Simulation summary

Crystal  Space group  System  Method  Remark  Seebeck coefficient (1e+18 cm⁻³ doping, 300 K) [μV K⁻¹]  Seebeck coefficient (1e+19 cm⁻³ doping, 300 K) [μV K⁻¹]  Seebeck coefficient (1e+20 cm⁻³ doping, 300 K) [μV K⁻¹]  Seebeck coefficient (1e+21 cm⁻³ doping, 300 K) [μV K⁻¹]
ZnInAlO₄  #63  p-type carriers  HSE06+SOC  -  610  412  223  88
dolomite-type BaTi(BO₃)₂  -  electron carriers  r2SCAN+SOC  -  -660  -462  -265  -80
ZnAlON  #29  p-type carriers  HSE06+SOC  -  578  380  193  68
Cu2InGaS4  I-42m  holes  r2SCAN+SOC  The undoped crystal's own electrons and holes change the coefficient by 10 μV/K or more up to 10¹⁸ per cm³ at 600 K and up to 10¹⁹ at 900 K, and the second set's often at heavier doping and lower temperature too. Those values, of which some even have their sign reversed, hang on the gap, and on giving electrons and holes the same relaxation time. r2SCAN usually makes a gap too narrow. HSE06 gives these bands a gap of 1.42 eV  562  368  194  75
Y2MgTe4  C2/m  electrons  r2SCAN+SOC  The undoped crystal's own electrons and holes change the coefficient by 10 μV/K or more up to 10¹⁸ per cm³ at 900 K, and the second set's often at heavier doping and lower temperature too. Those values hang on the gap, and on giving electrons and holes the same relaxation time. r2SCAN usually makes a gap too narrow. HSE06 gives these bands a gap of 1.25 eV  -572  -378  -203  -61
C₆H₈BKN₄  #36  p-type carriers  r2SCAN+SOC  The holes are so heavy that they may hop rather than move in bands, which the calculation assumes  802  604  406  211
TlF₃  #62  p-type carriers  r2SCAN+SOC  The holes are so heavy that they may hop rather than move in bands, which the calculation assumes  832  633  435  237
ZrCu₂P₂  #164  p-type carriers  r2SCAN+SOC  The undoped crystal's own electrons and holes change the coefficient by 10 μV/K or more up to 10²¹ per cm³ at 300 K, up to 10²¹ at 600 K and up to 10²¹ at 900 K, and the second set's often at heavier doping and lower temperature too. Those values, of which some even have their sign reversed, hang on the overlap, and on giving electrons and holes the same relaxation time. r2SCAN can close a real gap. HSE06 gives these bands no gap  -2  -2  -2  3
Pt₂SeS  #115  electron carriers  HSE06+SOC  -  -538  -342  -158  -46
CuAl₃As₂Se₂  #115  electron carriers  HSE06+SOC  -  -470  -278  -117  -32
Ba3Sr3As4P2  P-62m  holes  HSE06+SOC  -  444  252  100  36
Sr₂ScNbO₆  #12  electron carriers  r2SCAN+SOC  -  -562  -367  -196  -91